Calculated properties

When a copper-for-yttrium substitution in C-type yttrium oxide (Y site with O coordination number 6 and average bond distance 2.28 Å, supercell moment 2 μB for charge 0, 1 μB for charge -1, metastable atomic arrangement for charge -1) is calculated with HSE06 (remark: such energies were too low in their lab check), the vertical emission energy for radiative capture of an electron by the defect in charge state 0 is 2.89 eV and the vertical absorption energy for exciting an electron from the defect at charge -1 to the conduction band is 5.20 eV. We ran RPBE on diffusion of the Mo(Ag)-V(Ag) complex in silver (path: the lowest for long-range travel) (remark: a rival form or path lies close; the same calculation in PBEsol missed its lab check) and found that its migration volume ΔVm = ∂Em/∂P is 3.2 Å^3, its strain derivative of the migration barrier for biaxial strain in the (111) plane (tensile positive), minimum over orientations is -31 meV/%, its strain derivative of the migration barrier for biaxial strain in the (111) plane (tensile positive), maximum over orientations is -3 meV/%, its min. dE_m/dε over orientations (uniaxial stress ∥ [100], tensile ε > 0) is -51 meV/% and its max. dE_m/dε over orientations (uniaxial stress ∥ [100], tensile ε > 0) is 22 meV/%. We ran r2SCAN on cubic rocksalt (B1) GaN with lithium and titanium substituting 2.08% and 4.17% of the cations, respectively (fully relaxed Ga45Ti2LiN48 supercell, one special quasi-random structure) (remark: not checked against measurements) and found that its cell length a is 4.222 Å. We ran optB88-vdW//rev-vdW-DF2 on the surface step HCOOH* + Cl* → HCOO* + HCl* on an Ru(0001) slab carrying 5.9 preadsorbed Cl atoms per nm² (1.02 nm² of surface per periodic cell) (remark: not checked against measurements) and found that its reaction energy with each species adsorbed separately is 0.28 eV. When the reaction N-ZrCl(NH2)2* + NH3 → N-Zr(NH2)3* + HCl (co-reactant's ligand exchange; following N-H* + ZrCl4 → N-ZrCl3* + HCl and then N-ZrCl3* + NH3 → N-ZrCl2(NH2)* + HCl and then N-ZrCl2(NH2)* + NH3 → N-ZrCl(NH2)2* + HCl; the grafted Zr is bonded to one N and three NH2 of the surface) on β-Si3N4(0001) with respective NH2 and NH surface densities of 6.0 and 6.0 nm⁻² (calculated in a cell of 1.50 square nanometers) is calculated with rev-vdW-DF2//r²SCAN+rVV10 (remark: r2SCAN+rVV10 missed its lab check on barriers), the ΔE‡ relative to the adsorbed reactants is 0.77 eV, the barrier height measured from the separated reactants is 0.31 eV, the barrier for the reverse step from an intermediate is 0.75 eV and the effective barrier with desorption included (largest climb from any state to a later one along the reaction path) is 2.09 eV. We ran HSE06 on N on Si's site near the interface of pseudomorphic Si0.75Ge0.25 on Si(001) (3.1 Å deep in Si0.75Ge0.25, measured from interface 1, 4-fold coordinated by Si) (remark: one site in one model) and found that its spin-only total magnetic moment of the supercell, charge state -1 is 0.00 Bohr magnetons, its nearest-neighbour distance of the N atom (N–Si), q = -1 is 1.810 Å and its IAO charge of the N atom, charge state -1 is -0.99 e. When a Hf atom (bonded to 1 H at 1.86 Å and 6 O at 2.00 to 2.52 Å; bonded to the added H; 0.9 Å into the amorphous SiO2 from the SiO2/Hf0.5Zr0.5O2 interface nearest the channel's lower face) at interstitial H (charge -1; 1.8 Å into the amorphous SiO2 from the SiO2/Hf0.5Zr0.5O2 interface nearest the channel's lower face) in a stack of Hf0.5Zr0.5O2/SiO2/(001) Si heterostructure is calculated with HSE06 ΔSCF (remark: atoms' shifts narrowly missed their lab check; one small model of the interface; without the defect, a final state kept from drawing electrons into an empty level; a final state kept from drawing electrons into an empty level; the frozen core made Hf's shifts 21% too large in test molecules), the Hf 4f BE shift vs. the same atom without the defect is -1.17 eV. When a pair made of a magnesium-for-gallium substitution and an aluminum-for-gallium substitution in gallium nitride (charge 0, spin 1/2, about C1 symmetry, nucleus: Mg with 4 N at 2.04 to 2.05 Å, part of the defect, 2.05 Å from the atom with the most spin) is calculated with PBEsol on HSE06 geometries (remark: may not be the lowest state of this charge; not fully relaxed; the cell is far too small for this state; not a gapped ground state in this method), the ²⁵Mg nuclear quadrupole coupling constant is -0.86 MHz and the ∫(ρ↑ − ρ↓) dV over the atom's Voronoi cell is 0.002 electrons. We ran binary-encounter-Bethe (BEB) theory on G0W0 levels//ωB97X-D3(BJ) on gaseous TaMeCl (name: chloro(methyl)tantalum) (remark: not checked against measurements; a ground state's spin is unsure) and found that its maximum of the total ionization cross section σ_ion(E) for electron collisions is 13.3 Å² and its peak position of the electron-impact ionization cross section is 63 eV. When initially bare Nb(110), after adsorbing 1.1 I per nm² (0.92 nm² cell) is calculated with r²SCAN+rVV10 (remark: from a provisional projection), the mean ICOHP of the intact Nb–Nb back bonds before modification, for surface Nb bonded to 1 I of the added atoms is -2.13 eV and the back-bond strength as mean ICOHP after modification, intact Nb–Nb bonds of surface Nb bonded to 1 added I is -2.01 eV. We ran r2SCAN on an iridium-for-titanium substitution in rutile (titanium dioxide) (charge -1, atom: Ti with 6 O at 1.90 to 2.00 Å, 2.9 Å from the defect) and found that its ground-state q_Bader(Ti) is 2.32 e and its change in Ti Bader charge relative to the perfect crystal is -0.02 e. When Fe on Si's site in 3C-SiC (space group F-43m) (3C polytype, charge 0, spin 2, about C3v symmetry, nucleus: Si with 4 C at 1.88 to 1.89 Å, 3.07 Å from the atom with the most spin, mean of 3 alike) is calculated with HSE06 (remark: may be spin-contaminated; the isotropic part lacks core polarization), the eigenvalue of A(²⁹Si) closest to zero is -3.14 MHz, the intermediate-magnitude principal value of the ²⁹Si hyperfine tensor is -3.27 MHz and the largest-magnitude principal value of the ²⁹Si hyperfine tensor is -4.68 MHz. We ran PBEsol on the band of the rock of CH3 bonded to C (the highest in wavenumber of 3 such; one mode per cell) at the reacting site after the step O-SiMe3* + AlMe2(OiPr) → O-AlMe(OiPr)* + SiMe4 (earlier: SiMe3(NMe2) binds at O-H and loses NMe2 as HNMe2) on (101) surface of α-cristobalite SiO2 with 4.9 Q³ silanols/nm² (cell covering 1.6 square nanometres) (remark: not checked against measurements; the product may have lower forms; rough, from few k-points) and found that its in-plane infrared intensity Ix + Iy per cell is 44 km/mol. When the etch step HCl(g) → Cl (on 2 Zr) + H (on 1 O), with the surface's O-Zr formed (HCl splitting its H-Cl bond, starting over Zr and O) on bare monoclinic ZrO2(001) (1.07 nm² cell) is calculated with RPBE//r²SCAN+rVV10 (remark: not checked against measurements; other bonds change too; the surface is metastable, as it has a lower form), the ΔE_min of the same dissociation, separated reactants → lowest product found, any bonding is -1.62 eV. We ran DD-r²SCAN on a pair made of the oxygen vacancy and a silicon-for-zinc substitution in zinc oxide (spin-polarized, total moment 1 μB at charge state +3 and 0 μB at charge state +2) (remark: one charge is never the lowest (negative U); the pair isn't bound at some charges; such barriers missed their lab check, and real ones can be far lower) and found that its electron capture barrier from Marcus theory (initial charge state +3) is 0.07 eV, its classical thermal barrier for hole capture from the 1D configuration-coordinate model, starting charge state +2 is 0.11 eV and its nonradiative hole capture barrier in the Marcus approximation, charge state +2 before capture is 0.11 eV. When a pair made of copper at an interstitial site and an indium-for-hafnium substitution in monoclinic hafnium oxide (charge -1, spin 1/2, about C1 symmetry, nucleus: Hf with 7 O at 2.07 to 2.28 Å and 1 Cu at 2.69 Å, 2.69 Å from the atom with the most spin) is calculated with HSE06 (remark: hardly checked against measurements for such a metal; this charge is never the stable one; the orbital term is left out, and may be large; the isotropic part lacks core polarization), the smallest-magnitude principal value of the ¹⁷⁷Hf hyperfine tensor is -2.60 MHz, the intermediate-magnitude principal value of the ¹⁷⁷Hf hyperfine tensor is -5.07 MHz and the ¹⁷⁷Hf principal hyperfine coupling constant (largest in magnitude) is 6.61 MHz. We ran r²SCAN-D4/SMD//B3LYP-D4 on the breaking of the Si-O bond in a cluster model of SiO2, SiF3-OSi(OH)3, on reaction with HF2⁻ in the aqueous phase (without additional explicit water molecules, etchant 1 mol L⁻¹, associative route) (remark: this method missed its lab check; with so few waters the separated reactants lie too high, so the etchant seems too reactive) and found that its relative Gibbs energy of the pre-reactive complex (25 °C, separated reactants as zero) is -16.3 kJ/mol, its free energy of TS1 (Si–F formation with H transfer) relative to the isolated reactants at 25 °C is -6.0 kJ/mol, its G(first intermediate, adduct) − G(separated reactants) at 25 °C is -31.8 kJ/mol, its Gibbs free energy of TS2 (Si–F bond formation with H transfer) relative to the separated reactants at 25 °C is 17.9 kJ/mol, its ΔG(IM2) relative to isolated reactants (adduct, T = 25 °C) is -50.0 kJ/mol and its Gibbs energy ΔG of the Si–O bond-breaking transition state TS3 at 25 °C referenced to infinitely separated reactants is -43.6 kJ/mol. When the first intermediate in the aqueous cleavage of the Si-N bond of Si(OH)F2-NHSiH3 (a cluster model of silicon nitride) by F⁻ with NH4⁺ (3 further explicit waters, etchant at 1 mol/L, its parts already together, associative path; at this point: adduct) is calculated with B3LYP-D4/C-PCM, the interatomic distance r(Si-N) for the bond to the departing group is 1.734 Å. We ran transition-state theory on PBEsol with r²SCAN+rVV10's prefactor on a single Mg adatom at an A step (with a square microfacet) of Os(0001) (remark: the same calculation in r2SCAN+rVV10 missed its lab check on barriers; only a scale, as the barrier is under 3 kT) and found that its hopping rate per path for step descent at 400 °C is 2.1e+11 s⁻¹. We ran PBEsol on zinc telluride (space group F-43m) ([100] tensile deformation with full transverse and shear relaxation) and found that its tensile Cauchy stress σ at a strain of 15% is 7.59 GPa, its tensile Cauchy stress σ at a strain of 17.5% is 8.90 GPa, its tensile Cauchy stress σ at a strain of 20% is 10.1 GPa, its tensile Cauchy stress σ at a strain of 22.5% is 11.3 GPa, its tensile Cauchy stress σ at a strain of 25% is 12.4 GPa and its tensile Cauchy stress σ at a strain of 27.5% is 13.4 GPa. We ran r²SCAN ΔSCF on a Ga atom (neighbours O at 1.83, 1.87 and 1.95 Å; H at 1.53 Å; nearest metal Zn at 2.78 Å; 1.53 Å from the defect) at an O vacancy with one H 3.1 Å away (charge -1; as H on metal; the missing O was bonded to 1 Ga and 2 Zn; the metals nearest to the vacant site are Zn at 1.6 Å, Ga at 1.6 Å, Zn at 2.2 Å, Zn at 2.6 Å and In at 3.3 Å) in amorphous In-Ga-Zn oxide (In:Ga:Zn = 2:1:1) (remark: not checked against measurements; a learned potential made the glass; the structure isn't a minimum in HSE06; it may ionize in a larger cell; metals trap two of the electrons, and in HSE06 such forms are almost never as stable as charge +1; without the cell's charged background, about 0.2 eV higher per unit of positive charge) and found that its ΔBE(Ga 2p) relative to the Ga mean in the defect-free film is 0.22 eV. We ran RPBE on r²SCAN geometries on Y on Ti's site in TiN (space group Fm-3m) (remark: not checked against measurements) and found that its solution energy of Y relative to bulk Y and bulk Ti is 1.42 eV. When the elementary step SiH2I2* → SiHI2* + H* on the Ni/Si-terminated NiSi(111) surface precovered by 0.6 iPr-dad nm⁻² (1.54 nm² cell, iPr-dad: 1,4-diisopropyl-1,4-diazabutadiene) is calculated with harmonic transition-state theory on rev-vdW-DF2 (remark: this method missed its lab check on clean surfaces' barriers; an adsorbed state may be short-lived; a lower path, on which other bonds change too, may exist; further bonds break past the saddle), the log10(kf/s⁻¹) at 200 °C is 1.3, the log10(kf/s⁻¹) at 300 °C is 3.4 and the log10(kf/s⁻¹) at 400 °C is 4.8. We ran r2SCAN on AlSb (F-43m) with 6.25% of the Sb atoms replaced by O (1.1×10²¹ cm⁻³) (neutral dopant array, unrelaxed cell (undoped r2SCAN+rVV10 lattice), site symmetry 3m, SOC off) (remark: not checked against measurements; one dopant per cell can't show mixed charge states) and found that its no. of free carriers per dopant (host conduction or valence band) is 0.00. We ran a mean-field microkinetic model on r²SCAN+rVV10//rev-vdW-DF2 (worse than guessing on published processes) on an AB thermal ALD cycle for Cu on Cu(111) with A = Cu(P(CH3)3)(acac) and B = Al(CH3)3 (doses: 10 Pa for 2 s then 100 Pa for 10 s, with 5 s purges, acac: acetylacetonate) (remark: this model missed its lab check; the model has no sink for the precursor's carbon, so any that stays limits growth; growth, with solid Al2O3 favoured; the co-reactant alone keeps depositing its own metal) and found that its net growth per cycle of copper at a deposition temperature of 300 °C is 2.0 atoms/nm². When an O atom (neighbours Ga at 1.85 Å (which has 5 O), Zn at 1.89 Å (4 O), Ga at 1.97 Å (4 O); 2.52 Å from the defect) at an O vacancy holding one H (charge +1; as H on metal; the missing O was bonded to 2 Ga and 1 Zn; nearest metals Ga at 1.6 Å, Zn at 1.9 Å, Ga at 2.1 Å, Zn at 3.4 Å and Zn at 3.7 Å) in amorphous Ga-Zn oxide (Ga:Zn = 2:1) is calculated with HSE06 on r²SCAN geometries (remark: such values missed their lab check; a learned potential made the glass), the C_Q (e²qQ/h) of ¹⁷O is 5.06 MHz and the asymmetry ηQ of the quadrupole coupling tensor is 0.57. When C on Si's site with added H near the interface of SiO2 on Si0.75Ge0.25(001) strained to Si (3.5 Å from interface 1 on the Si0.75Ge0.25 side) is calculated with r2SCAN (remark: one site in one model; not checked against measurements), the dissociation energy for release of a free H atom, defect charge q = 0 in both initial and final states is 2.19 eV, the binding energy relative to an isolated H atom (positive if bound) with the Fermi level at the valence band maximum of Si0.75Ge0.25 is 2.19 eV, the binding energy with respect to free atomic hydrogen for a mid-gap Fermi level in Si0.75Ge0.25 (positive means favourable) is 2.19 eV and the H binding energy Eb (free-atom reference, positive if bound, EF at the Si0.75Ge0.25 CBM) is 2.38 eV. We ran r²SCAN+rVV10//rev-vdW-DF2 on CH2CH(CH)O(ads) → CHCH(CH)O(ads) + H(ads) on the Rh(100) surface (remark: the same calculation in rev-vdW-DF2 missed its lab check) and found that its forward barrier Ea,fwd, referenced to the adsorbed reactant is 0.61 eV. We ran r²SCAN+rVV10//rev-vdW-DF2 on CH3C* → CH3* + C* on Co/Si-terminated CoSi2(110) (remark: the same calculation in rev-vdW-DF2 missed its lab check) and found that its forward barrier Ea,fwd, referenced to the adsorbed reactant is 2.11 eV. When the vapor-phase conversion of Si(OCH3)4 to Si(N(CH3)2)(OCH3)3 by ligand exchange with SiH3N(CH3)2 (byproduct SiH3OCH3) is calculated with PBE0-D3(BJ)//ωB97X-D3(BJ) (remark: not checked against measurements), the molar reaction enthalpy ΔrH at T = 298 K is 5.9 kJ/mol. When the etch step Cl2(g) → Cl (on a further Ge) + Cl (on a further Si), with the surface's Si-Ge parted (the first reaction of Cl2 near the Si-Ge dimer bond of (*Ge)2(*GeH)SiH) on Si0.5Ge0.5(100) 2×1 with a single H bonded to each dimer atom (near the site: one Ge atom starts bonded to H at 1.54, Si at 2.40, Si at 2.41, Si at 2.44 Å, 1.22 nm² cell) is calculated with r²SCAN+rVV10 (remark: this method missed its lab check on barriers; another bond may react more easily; one random arrangement of the alloy), the reaction barrier with respect to the adsorbed reactant is 0.29 eV, the ETS − E_separated reactants is 0.03 eV, the reverse reaction barrier is 3.31 eV and the overall barrier (largest rise from any state to a later one) is 0.29 eV. We ran HSE06 on a near-interface Ga dangling bond (3 × N back bonds) with SH added, SiO2 on polar GaN faces (distance from interface 1 0.6 Å, within GaN, (0001) Ga-face in contact with SiO2) (remark: one site in one model; the site was built around H, so may be tight; a lower structure may be missing; the passivant also bonds to other atoms; its depth differs with its charge; not checked against measurements) and found that its binding energy (positive if bound) relative to a free SH radical, Fermi level at the VBM of GaN is 1.08 eV.